Simulation summary

[r2SCAN+U] Cs2 I5 O1 U1 in I4mm: formation enthalpy = -1.70 eV/atom
[DFT (r2SCAN)] Cu1 Ni1 Se3 in C2/m: magnitude of the Ni quadrupole coupling constant = 5.79 MHz, highest pure quadrupole resonance frequency of nickel = 3.04 MHz
[DFT (r2SCAN)] Au1 Ca5 Si2 in I4/mcm: free-carrier plasma frequency = 2.20 eV, Fermi-surface rms average of vF = 3.22 ×10⁵ m/s, ρλ = 33.8 ×10⁻¹⁶ Ω m², ωp,min = 2.03 eV, largest principal plasma frequency = 2.28 eV, product of resistivity and electron mean free path along the most favourable axis = 32.2 ×10⁻¹⁶ Ω m²
[DFT (r2SCAN)] LaNiCuIn2 in P4/nmm: first-neighbor distance r(Ni–In) = 2.49 Å, first-neighbor distance r(Cu–In) = 2.63 Å, first-neighbor distance r(La–Cu) = 3.32 Å
[r2SCAN shifted to the HSE06 gap + SOC] K2 Pb1 Te4 Zr1 in P2/m: calculated offset of the absorption onset above the band gap = 0.35 eV, optical absorption edge at 10 μm⁻¹ (direct transitions only) = 1.64 eV, optical absorption coefficient for vertical transitions at a wavelength of 589 nm = 34 per μm, maximum theoretical PV efficiency for a 0.5-micrometer-thick absorber (direct absorption only) = 15.2 %
[DFT (r2SCAN)] Na2AuP in Cmcm: electron band mass = 0.18 m_0
[DFT (r2SCAN)] Gd2 Mg3 Pd1 Rh2 Y1 in Amm2, 155Gd Mössbauer spectrum: Gd isomer shift relative to the SmPd3 source = 0.16 mm/s, nuclear quadrupole coupling constant of gadolinium = 2.00 mm/s, main component Vzz of the EFG tensor at Gd = 4.55 ×10²¹ V/m², electric field gradient asymmetry η at the gadolinium nucleus = 0.63
[DFT (r2SCAN)] Ag1 Pt4 Sn3 Sr2 in P-4m2: g(EF) = 0.44 per eV per atom
[DFT (r2SCAN)] Nb1 Rh3 Ti2 in P4/mmm: shear modulus G = 58.8 GPa, tensile modulus = 162 GPa, transverse contraction ratio = 0.37, mass density = 9.16 g/cm3, modulus of hydrostatic compression = 214 GPa, elastic anisotropy (universal index) = 0.71
[DFT (r2SCAN)] Sc6AsSe5 in C2/m: g(EF) = 0.49 per eV per atom
[DFT (r2SCAN)] Ca2 Sn1 Zn5 in Cmcm: volume = 20.4 Å^3/atom
[DFT (r2SCAN)] Rh2Cm5O12 in C2/m: g(EF) = 0.35 per eV per atom
[DFT (r2SCAN)] Cr2 Fe1 Mn1 N1 in P4/mmm (remark: metallic, and in good metals electrons carry most of the heat): bulk/shear modulus ratio = 1.28, P-wave velocity VP = 6.56 km/s, speed of sound (transverse waves) = 4.06 km/s, Debye sound velocity vD = 4.48 km/s, Debye temperature = 589 K, κ_min = 1.6 W/m-K
[DFT (r2SCAN)] Co8 Ti1 in I4/mmm: log-log slope of magnetic moment versus volume = 0.55, modulus of hydrostatic compression = 194 GPa
[DFT (r2SCAN)] Rh7 Sr3 Zn2 in R-3m: shear modulus G = 47.3 GPa, tensile modulus = 126 GPa, transverse contraction ratio = 0.33, mass density = 8.53 g/cm3, modulus of hydrostatic compression = 124 GPa, elastic anisotropy (universal index) = 0.22
[DFT (r2SCAN)] Sc2MgHf in R3m: 3d-projected local density of states at the Fermi level per eV per scandium atom = 1.09, 5d-projected local density of states at the Fermi level per eV per hafnium atom = 0.88